First-principles data

| Crystal | Symmetry | Theory | Result |
|---|---|---|---|
| Sr2Mg3Ir2 | C2/m | r²SCAN | magnitude of the Ir quadrupole coupling constant 317 MHz; highest-frequency Ir NQR line 180 MHz |
| La2Ir2Sn | C2/c | r²SCAN | magnitude of the Ir quadrupole coupling constant 576 MHz; highest-frequency Ir NQR line 311 MHz |
| CaAu2Al2 | I4/mmm, No. 139 | r²SCAN | magnitude of the Au quadrupole coupling constant 76.3 MHz; highest-frequency Au NQR line 38.1 MHz |
| CaIrGaAl | C2/m, No. 12 | r²SCAN | magnitude of the Ir quadrupole coupling constant 269 MHz; highest-frequency Ir NQR line 136 MHz |
| NiIrBi6 | C2/m, No. 12 | r2SCAN+rVV10 | magnitude of the Ir quadrupole coupling constant 50.1 MHz; highest-frequency Ir NQR line 28.8 MHz |
| Sr2Ir2Al | Immm, No. 71 | r²SCAN | magnitude of the Ir quadrupole coupling constant 611 MHz; highest-frequency Ir NQR line 309 MHz |
| TlFeOsO6 | P312, No. 149 | r2SCAN+U | magnitude of the Os quadrupole coupling constant 0.985 MHz; highest-frequency Os NQR line 0.492 MHz |
| Ca2Ir2Cu | Immm, No. 71 | r²SCAN | magnitude of the Ir quadrupole coupling constant 209 MHz; highest-frequency Ir NQR line 106 MHz |
| ZrAuZn2 | Cmcm, No. 63 | r²SCAN | magnitude of the Au quadrupole coupling constant 148 MHz; highest-frequency Au NQR line 78.1 MHz |
| LaIrAuSn2 | P21/m, No. 11 | r²SCAN | magnitude of the Au quadrupole coupling constant 87.2 MHz; highest-frequency Au NQR line 44.0 MHz |
| LaAuIn6 | P4/mmm, No. 123 | r²SCAN | magnitude of the Au quadrupole coupling constant 77.6 MHz; highest-frequency Au NQR line 38.8 MHz |
| La5InGa2 | I4/mcm, No. 140 | r²SCAN | magnitude of the Ga quadrupole coupling constant 12.3 MHz; highest-frequency Ga NQR line 6.14 MHz |
| TiRuIr2 | P4/mmm, No. 123 | r²SCAN | magnitude of the Ru quadrupole coupling constant 9.42 MHz; highest-frequency Ru NQR line 2.83 MHz; electric field gradient (EFG) Vzz at iridium nuclei 6.51 ×10²¹ V/m²; iridium electric field gradient (EFG) asymmetry parameter 0.74; magnitude of the Ir quadrupole coupling constant 129 MHz; highest-frequency Ir NQR line 70.0 MHz |
| YFeIr | Imma, No. 74 | r²SCAN | magnitude of the Ir quadrupole coupling constant 493 MHz; highest-frequency Ir NQR line 253 MHz |
| BiInS2 | P21/m | r2SCAN+rVV10 | magnitude of the In quadrupole coupling constant 131 MHz; highest-frequency In NQR line 21.1 MHz |
| LaIr2Ge2 | I4/mmm, No. 139 | r²SCAN | magnitude of the Ir quadrupole coupling constant 132 MHz; highest-frequency Ir NQR line 66.1 MHz |
| CaRuIrSi2 | I-4m2, No. 119 | r²SCAN | magnitude of the Ru quadrupole coupling constant 50.9 MHz; highest-frequency Ru NQR line 15.3 MHz; electric field gradient (EFG) Vzz at iridium nuclei 19.3 ×10²¹ V/m²; iridium electric field gradient (EFG) asymmetry parameter 0.00; magnitude of the Ir quadrupole coupling constant 381 MHz; highest-frequency Ir NQR line 191 MHz |
| NaAuTe2 | P21/c | r2SCAN+rVV10 | magnitude of the Au quadrupole coupling constant 338 MHz; highest-frequency Au NQR line 170 MHz |
| Ti2IrB2 | P4/mbm, No. 127 | r²SCAN | magnitude of the Ir quadrupole coupling constant 422 MHz; highest-frequency Ir NQR line 211 MHz; boron electric field gradient (EFG) asymmetry parameter 0.76 |
| NaHg2GaF8 | P2/m, No. 10 | r²SCAN | magnitude of the Hg quadrupole coupling constant 64.8 MHz; highest-frequency Hg NQR line 34.9 MHz |
| Ti2Fe2IrPdAl2 | P-4m2, No. 115 | r²SCAN | magnitude of the Ir quadrupole coupling constant 46.2 MHz; highest-frequency Ir NQR line 23.7 MHz |
| Ca2OsO6 | P42/mnm, No. 136 | r²SCAN | magnitude of the Os quadrupole coupling constant 111 MHz; highest-frequency Os NQR line 57.8 MHz |
| CaIr2Ga2 | I4/mmm, No. 139 | r²SCAN | magnitude of the Ir quadrupole coupling constant 474 MHz; highest-frequency Ir NQR line 237 MHz |
| CoIr2 | I4/mmm, No. 139 | r²SCAN | magnitude of the Ir quadrupole coupling constant 99.4 MHz; highest-frequency Ir NQR line 49.7 MHz |